SevenNet-0 (machine-learned potential) gives cubic Cs3SO4F (#215) a formation energy per atom of -2.05 eV atom⁻¹.

HISS predicts that TaHfSi (Fmmm) has a calculated E_gap of 0.00 eV.

r2SCAN+rVV10 predicts that rhombohedral ordered BaSe0.5Te0.5 (#166) has an atomic volume of 39.5 Å^3/atom.

DFT-HSE06 predicts that tetragonal MgCdZn2S4 (#111) (under biaxial strain of -2% in the (001) plane) (remark: without LO-TO splitting) has a maximum zone-center phonon frequency (no LO-TO splitting) of 364 1/cm.

DFT-PBEsol gives trigonal LaMnSbO6 (#149) (under biaxial strain of -3% in the (10-10) plane) a calculated E_gap of 1.44 eV.

DFT-HSE06 predicts that SnGeSi4 (Imm2) has a calculated E_gap of 0.88 eV.

DSH gives rhombohedral B4PAsSb2 (#160) (under uniaxial strain of +1% in the [11-20] direction) a calculated lowest direct band-gap energy E_dir of 1.866 eV.

DFT-r2SCAN gives monoclinic Li2LaLuTe4 (#10) a ⟨d⟩ from the Lu site to its 6 NNs of 3.062 Å.

PET-MAD-S 1.6 (machine-learned potential) gives orthorhombic SrInAlTe2Se2 (#30) a formation energy per atom of -1.15 eV atom⁻¹.

HSEsol+SOC gives tetragonal LiYS2 (#141) (remark: without LO-TO splitting) a maximum zone-center phonon frequency (no LO-TO splitting) of 302 1/cm.

DFT-PBEsol gives trigonal NaLiHfF6 (#149) a G_H of 26.99 GPa, a Young's modulus (Voigt–Reuss–Hill average) of 68.66 GPa, an elastic stiffness c11 of 76.88 GPa, an elastic stiffness c12 of 29.58 GPa and an elastic stiffness c13 of 37.74 GPa.

DFT-r2SCAN gives monoclinic MgV2S6 (#12) (under biaxial strain of -3% in the (001) plane) an E_strained − E_unstrained of 8.633 meV/atom and an avg. in-plane stress (+ = tension) of -2.017 GPa.

PET-OMAD-S (machine-learned potential) gives tetragonal Sr2PtZn (#123) a formation energy per atom of -0.42 eV atom⁻¹.

optB88-vdW gives cubic CaCu2In (#225) an average DOS within approximately ±0.2 eV of the Fermi level of 0.464 states/eV per atom and an average Fermi velocity of 7.389 10⁵ m/s.

DFT-PBEsol predicts that monoclinic HfTaZrSi6 (#3) has an average DOS within approximately ±0.2 eV of the Fermi level of 0.269 states/eV per atom, a G_H of 126.3 GPa, a Young's modulus (Voigt–Reuss–Hill average) of 300.5 GPa, a Poisson's ratio (Voigt–Reuss–Hill average) of 0.190, a longitudinal wave velocity of the polycrystalline aggregate of 6.661 km s⁻¹ and a polycrystalline transverse sound velocity of 4.121 km s⁻¹.

DFT (LDA) gives monoclinic Cu2HgGeSSe3 (#8) (remark: doubtful: it includes the strain energy of another functional's geometry) a formation energy per atom of -0.27 eV atom⁻¹.

PET-OMAD-S (machine-learned potential) predicts that SrMg2AuGa (I4mm) has a compression modulus of 46 GPa.

LAK gives Al4NP2As (P-4m2) (remark: doubtful) a hole effective mass m_h* harmonically averaged over directions of 0.383 m0.

DFT-PBEsol gives In4Al2PAs5 (P3m1) an effective mass of electrons of 0.03 m0.

PET-MAD-S 1.6 (machine-learned potential) predicts that hexagonal CaZnAl (#189) has an atomic volume of 21.0 Å^3/atom.

DFT-r2SCAN predicts that Cs2AgRhF6 (Fm-3m) (on the lattice of Cs2KRhF6) has a lowest ω_opt(Γ) (< 0 if imaginary) of 63.01 1/cm, a ⟨ε_∞⟩ of 2.891, a n_avg (long-wavelength limit, mean over directions) of 1.700 and a linear birefringence (e-ray index minus o-ray index) of 0.000.

HSE12s gives tetragonal Ti3In (#123) a calculated E_gap of 0.00 eV.

DFT-r2SCAN gives C15 TaV2 (under uniaxial strain of -1% in the [110] direction) (remark: without LO-TO splitting) a maximum zone-center phonon frequency (no LO-TO splitting) of 358 1/cm.

SCAN gives tetragonal TlPd5As (#123) (lattice parameters set to CdPd5As values) an average DOS within approximately ±0.2 eV of the Fermi level of 0.141 states/eV per atom.